Simulation summary

With r²SCAN on HSE06 geometries, we obtain for Sb on Si's site next to interstitial Si in diamond cubic Si (Fd-3m) (charge 0, spin 1/2, about Cs symmetry, nucleus: Si with 4 Si at 2.33 to 2.36 Å, 5.25 Å from the atom with the most spin, mean of 2 alike) an atomic spin population (Voronoi partitioning) of 0.015 electrons.
With r²SCAN on HSE06 geometries, we obtain for an interstitial F atom next to a Si monovacancy in 4H-silicon carbide (4H polytype, charge -1, spin 1, on the hexagonal site of Si, about Cs symmetry, nucleus: Si with 4 C at 1.82 to 1.90 Å, 1.82 Å from the atom with the most spin) an atomic spin population (Voronoi partitioning) of 0.006 electrons.